First-principles data

compound  case  theory  remark  log10 γ (reaction probability per gas-phase collision with the surface, no blocking by the layer, 300 °C)
the reaction O2* → 2 O* on Ir(211) precovered with 1.8 CH2CHCH2 per nm²  1.09 nm² cell  harmonic transition-state theory on optB88-vdW//rev-vdW-DF2  the same calculation in rev-vdW-DF2 missed its lab check on clean surfaces' barriers; any barrier to entering the layer is left out; no saddle was found on the path  0.0
Ru(CO)5* → Ru(CO)4* + CO* on Ru(0001) precovered with 10.1 H atoms/nm²  surface cell area 1.59 nm²  harmonic transition-state theory on RPBE//rev-vdW-DF2  the search may have missed a lower arrangement of the layer; may be too fast, as any rise to the separated fragments isn't counted  0.0